Calculated properties

- GeSbSe3 (space group #148), +0.5% [1-100] uniaxial strain: DFT-LDA strain energy 0.094 meV/atom, uniaxial stress (+ tensile, − compressive) 0.279 GPa
- CaSnO3 (space group Cmcm), +2% uniaxial strain along [100]: DFT (PBEsol) strain energy 4.725 meV/atom, uniaxial stress (+ tensile, − compressive) 6.162 GPa
- HP-Bi2O3 (space group P31c), -1.6% biaxial strain in the (0001) plane: DFT (PBEsol) strain energy 3.417 meV/atom, avg. in-plane stress (+ = tension) -2.357 GPa
- YCuSnSe2S (space group #9), +2.4% equibiaxial strain in (100): r2SCAN meta-GGA strain energy 7.473 meV/atom, avg. in-plane stress (+ = tension) 1.990 GPa
- Sr2CaPbTe4 (space group #10), +1.5% [001] uniaxial strain: r2SCAN meta-GGA strain energy 1.216 meV/atom, uniaxial stress (+ tensile, − compressive) 0.730 GPa
- MgCd2S2Se (space group #119), +2.4% equibiaxial strain in (001): DFT-LDA strain energy 3.797 meV/atom, avg. in-plane stress (+ = tension) 1.035 GPa
- Al4N2PSb (space group #6), uniaxial ε_[001] = +1.5%, ε⊥ = 0: SevenNet-0 (machine-learned potential) strain energy 1.452 meV/atom, uniaxial stress (+ tensile, − compressive) 1.813 GPa
- B3 beryllium selenide, +2.4% equibiaxial strain in (111): DFT (PBEsol) strain energy 9.692 meV/atom, avg. in-plane stress (+ = tension) 4.179 GPa
- SrCa2As2 (space group #164), -1.2% equibiaxial strain in (0001): optB88-vdW strain energy 2.018 meV/atom, avg. in-plane stress (+ = tension) -0.901 GPa
- ZrSnPtS6 (space group P3m1), +1.5% shear strain between [1-100] and [0001]: rev-vdW-DF2 strain energy 0.192 meV/atom, shearing stress 0.191 GPa
- Ba2ZrTiO6 (space group #225), -0.75% [111] uniaxial strain: DFT (PBEsol) strain energy 0.608 meV/atom, uniaxial stress (+ tensile, − compressive) -1.927 GPa
- MgBeCd4Se2Te4 (space group C2), +2% uniaxial strain along [010]: PET-MAD-S 1.6 (machine-learned potential) strain energy 1.129 meV/atom, uniaxial stress (+ tensile, − compressive) 0.612 GPa